DFT results

K$_2$MgGeO$_4$ (space group I$\bar{4}$)
functional: PBEsol
volume: 15.4 Å³/atom